- W2SO5 (P4mm, #99), +1.2% shear deformation between [001] and [110]: DFT (PBEsol) (remark: doubtful: it relaxed to a cell whose proportions differ from the given one's by over 8%) elastic strain energy 0.062 meV atom⁻¹, τ_shear 0.097 GPa
- NaBaCdBi (F-43m, #216): DFT (PBEsol) (remark: doubtful: two programs disagree under PBEsol) average volume per atom 32.6 Å³ per atom
- chalcopyrite CuAlS2 (I-42d, #122): RPA@r²SCAN (remark: doubtful: it includes the strain energy of another functional's geometry) formation energy per atom -1.11 eV per atom
- Ba5Bi2OSe (P4/mmm, #123): DFT (r2SCAN) direction-averaged hole mass mh (harmonic mean) 0.235 m₀, isotropic shear modulus μ (Hill approximation) 20.93 GPa, Young's modulus E in the Hill approximation 52.36 GPa, elastic constant C11 67.15 GPa, elastic constant C12 19.12 GPa
- Rb3CoH6 (Fm-3m, #225), +2.4% biaxial strain parallel to (111), zero out-of-plane strain: DFT (PBEsol) strong-absorption onset (α = 10 μm⁻¹) 3.707 eV, optical reflectance for 589 nm light 12.18 %, index of refraction at 589 nm 2.072, 589 nm extinction coefficient 0.005, index of refraction at 193 nm 1.318, 193 nm extinction coefficient 0.803
- InAg2Sb (P21/m, #11): DFT (r2SCAN) average distance from the Ag site to its 8 nearest neighbors 2.947 angstrom
- C34H16 (P21/c), -2.25% biaxial strain in the (001) plane: HSE06+D3 calculated minimum direct energy gap 2.068 eV, direction-averaged hole mass mh (harmonic mean) 2.732 m₀
- Hf2Cr2AlC3 (P63/mmc, #194): DFT (PBEsol) formation energy per atom -0.50 eV per atom
- Cd3NbAu4 (P4/mmm), on the lattice of Mg3NbAu4: DFT (PBEsol) mean density of states in a window of roughly ±0.2 eV centred on EF 0.399 states/eV per atom
- Ni4Rh (I4/m, #87): DFT (r2SCAN) calculated band gap 0.00 eV
- LiAlSiGeO6 (P2, #3), +1% biaxial strain parallel to (010), zero out-of-plane strain: DFT (r2SCAN) electron effective mass m* 0.52 m₀
- NiTi2Te4 (C2/m): DFT (r2SCAN) average volume per atom 23.0 Å³ per atom
- Ni3GeTe4 (I-42m, #121): PBEsol+DMFT largest paramagnetic-state d-shell local moment at long times 0.163 μB, maximum instantaneous local moment of a d shell 0.989 μB, quasiparticle mass enhancement 1/Z 1.542
- HfNbLiCuSn4 (Pmm2, #25): DFT (r2SCAN) formation energy per atom -0.17 eV per atom
- Ni2AgAl5 (Imm2): DFT (r2SCAN) formation energy per atom -0.19 eV per atom
- wolframite-type ZnWO4: WC (remark: doubtful) direction-averaged hole mass mh (harmonic mean) 1.346 m₀